Simulation summary

r2SCAN+rVV10 gives Te2SO7 (Pmn21) a computed excess of a free layer's least direct gap over its band gap of 0.20 eV, a depth of a free layer's highest filled level below the vacuum's of 8.55 eV, a step in the vacuum level across a free layer of 0.00 eV, a computed excess of a free layer's band gap over the crystal's of -0.05 eV and a net moment of a free layer of 0 μB per nm².
r2SCAN+rVV10 gives LiCrBr4 (P2/c) a computed excess of a free layer's least direct gap over its band gap of 0.04 eV, a depth of a free layer's highest filled level below the vacuum's of 7.18 eV, a step in the vacuum level across a free layer of 0.00 eV, a computed excess of a free layer's band gap over the crystal's of 0.24 eV and a net moment of a free layer of 12.5 μB per nm².
r2SCAN+D3 predicts that 1T-PtSe2 (P-3m1) has a computed excess of a free layer's least direct gap over its band gap of 0.23 eV, a depth of a free layer's highest filled level below the vacuum's of 5.93 eV, a step in the vacuum level across a free layer of 0.00 eV, a computed excess of a free layer's band gap over the crystal's of 1.58 eV and a net moment of a free layer of 0 μB per nm².
vdW-DF-cx gives SnP2S6 (R3) a computed excess of a free layer's least direct gap over its band gap of 0.00 eV, a depth of a free layer's highest filled level below the vacuum's of 6.28 eV, a step in the vacuum level across a free layer of 0.00 eV, a computed excess of a free layer's band gap over the crystal's of 0.19 eV and a net moment of a free layer of 0 μB per nm².
r2SCAN+rVV10 gives As2OS2 (P-1) (orbitals: As O S) a computed excess of a free layer's least direct gap over its band gap of 0.00 eV, a depth of a free layer's highest filled level below the vacuum's of 5.88 eV, a step in the vacuum level across a free layer of 0.00 eV, a computed excess of a free layer's band gap over the crystal's of 0.74 eV and a net moment of a free layer of 0 μB per nm².
r2SCAN+rVV10 predicts that SnSe2 (R-3m) has a computed excess of a free layer's least direct gap over its band gap of 0.35 eV, a depth of a free layer's highest filled level below the vacuum's of 6.33 eV, a step in the vacuum level across a free layer of 0.00 eV, a computed excess of a free layer's band gap over the crystal's of 0.55 eV and a net moment of a free layer of 0 μB per nm².